Q: What does PBEsol on HSE06 geometries give for Mn on Si's site in 3C-SiC (F-43m) (3C polytype, charge +1, spin 1, about Td symmetry, nucleus: Si with 4 C at 1.88 to 1.91 Å, 3.1 Å from the atom with the most spin, mean of 12 alike) (remark: may be spin-contaminated; the isotropic part lacks core polarization)?
A: The isotropic hyperfine interaction with the ²⁹Si nucleus is -13.9 MHz and the ²⁹Si dipolar hyperfine coupling T (A∥ = a_iso + 2T) is -1.37 MHz.

Task: estimate the DD-PBE0 on HSE06 geometries result for a nearest-neighbor S_Si–Ni_i pair in diamond cubic silicon (Fd-3m, cubic) (charge +1, spin 1/2, about C1 symmetry, nucleus: Si with 4 Si at 2.35 to 2.36 Å, 4.64 Å from the atom with the most spin) (remark: the isotropic part lacks core polarization).
Answer: isotropic hyperfine interaction with the ²⁹Si nucleus -29.4 MHz and ²⁹Si dipolar hyperfine coupling T (A∥ = a_iso + 2T) -2.27 MHz